SnS, sheet, +1.5% biaxial strain in its plane / r²SCAN (remark: doubtful: it relaxed to a cell whose proportions differ from the given one's by over 8%) / EA: 3.07 eV
GST124 (GeSb2Te4), two-dimensional structure / GGA-PBEsol (remark: doubtful) / EA: 4.21 eV